Simulation summary

Calculations on Se<sub>2</sub>Te [#92] with HSE06+D3(BJ) yield an enthalpy of formation of 0.1 eV atom⁻¹.

With DFT (PBEsol), we obtain for GeNi<sub>2</sub>Pt<sub>2</sub>Si [#99] an enthalpy of formation of -0.6 eV atom⁻¹.

Calculations on Ir<sub>3</sub>P<sub>2</sub> (iridium phosphide) [#115] with PET-OMat-S (machine-learned potential) yield an enthalpy of formation of -0.3 eV atom⁻¹.

With r²SCAN+rVV10, we obtain for ordered Zr<sub>0.5</sub>Ti<sub>0.5</sub>Se<sub>2</sub> [#10] (remark: doubtful: it includes the strain energy of another functional's geometry) an enthalpy of formation of -1.4 eV atom⁻¹.

With DFT (r2SCAN), we obtain for CoAu5In2Bi2 [P3m1] an enthalpy of formation of 0.1 eV atom⁻¹.

With BEEF-vdW, we obtain for Ti4Ru [R-3m] an enthalpy of formation of -0.3 eV atom⁻¹.

With DFT (PBEsol), we obtain for Cu<sub>6</sub>PbWS<sub>8</sub> (copper lead tungsten sulfide) [#216] an enthalpy of formation of -0.4 eV atom⁻¹.

With DFT-LDA, we obtain for the Ta-W-Ir compound TaWIr<sub>6</sub> [#187] (remark: doubtful: it includes the strain energy of another functional's geometry) an enthalpy of formation of -0.5 eV atom⁻¹.

Calculations on B<sub>6</sub>NP<sub>5</sub> [#25] with DFT-LDA (remark: doubtful: it includes the strain energy of another functional's geometry) yield an enthalpy of formation of -0.4 eV atom⁻¹.

Calculations on SSe<sub>3</sub>Sn<sub>3</sub>Te<sub>2</sub> [#156] (P3m1 order with 12% unlike pairs) with rev-vdW-DF2 yield an enthalpy of formation of -0.3 eV atom⁻¹.

With DFT-LDA, we obtain for CuSbTe2 [Amm2] an enthalpy of formation of 0.1 eV atom⁻¹.

With HSE06+D3(BJ), we obtain for NbMo2S3Se3 [Cm] an enthalpy of formation of -1.0 eV atom⁻¹.

Calculations on the Fe-Mn-Ni compound Fe<sub>3</sub>Mn<sub>2</sub>Ni<sub>5</sub> [#156] with DFT (r2SCAN) (remark: doubtful: it includes the strain energy of another functional's geometry) yield an enthalpy of formation of 0.2 eV atom⁻¹.

Calculations on Sr2SiPtO6 [I4/m] with DFT (r2SCAN) yield an enthalpy of formation of -2.3 eV atom⁻¹.

Calculations on TiSn<sub>2</sub>S<sub>6</sub> (titanium tin sulfide) [#162] with r²SCAN+rVV10 yield an enthalpy of formation of -0.8 eV atom⁻¹.

Calculations on Ge<sub>4</sub>S<sub>2</sub>SeTe [#123] with SevenNet-0 (machine-learned potential) yield an enthalpy of formation of -0.1 eV atom⁻¹.

Calculations on BaScGeF [P4/nmm] with SevenNet-0 (machine-learned potential) yield an enthalpy of formation of -1.8 eV atom⁻¹.

With DFT (r2SCAN), we obtain for Co<sub>2</sub>NiSi<sub>2</sub> (cobalt nickel silicide) [#156] (remark: doubtful: it includes the strain energy of another functional's geometry) an enthalpy of formation of 0.0 eV atom⁻¹.

Calculations on CrIrGa [P3m1] with MS2 (remark: doubtful: it includes the strain energy of another functional's geometry) yield an enthalpy of formation of -0.2 eV atom⁻¹.

With MACE-MPA-0 (machine-learned potential), we obtain for Nb2Ru3 [I4/mmm] an enthalpy of formation of -0.1 eV atom⁻¹.

Calculations on V3PdCu [I4mm] with SCAN (remark: doubtful: it includes the strain energy of another functional's geometry) yield an enthalpy of formation of -0.1 eV atom⁻¹.

Calculations on PbSnZn<sub>2</sub>Te<sub>4</sub> (lead tin zinc telluride) [#12] with DFT (PBEsol) yield an enthalpy of formation of -0.2 eV atom⁻¹.

Calculations on HgMoF<sub>6</sub> (mercury molybdenum fluoride) [#194] with DFT-LDA (remark: doubtful: it includes the strain energy of another functional's geometry) yield an enthalpy of formation of -2.3 eV atom⁻¹.

Calculations on SrCaCo<sub>4</sub>As<sub>4</sub> (strontium calcium cobalt arsenide) [#97] with DFT (PBEsol) yield an enthalpy of formation of -0.4 eV atom⁻¹.